DFT (r2SCAN) predicts that FeNiSi (Pnma) has a total magnetic moment per atom of 0.0 μB/atom.